Calculated properties

Q: What does r²SCAN+rVV10 give for MoSe (Pmm2, no. 25)?
A: The formation energy is -0.50 eV/atom.
As measured, Mo6Se6 (phase not stated) has a formation enthalpy of -478.4 kJ/mol, or -0.4132 eV/atom (298 K, fluorine combustion calorimetry).

Task: estimate the HSE06 result for As$_{2}$Ba$_{3}$O$_{8}$ (R-3m, no. 166).
Answer: calculated least direct gap 6.54 eV, density 5.55 g/cm³ and energy above competing phases -152 meV/atom
Experimentally, it has a density of 5.612 g/cm³ (trigonal).